Simulation summary

HSE06 run on ZnInGaO4 in R3m, No. 160, Ir on the Zn site, ordered cell, defect charge +3 (remark: its small supercell probably lowers the symmetry) finished: on-site IFC of Ir (softest axis) = 35.5 eV/Å², on-site IFC of Ir (intermediate axis) = 54.4 eV/Å², largest eigenvalue of the on-site force-constant matrix of Ir = 54.5 eV/Å²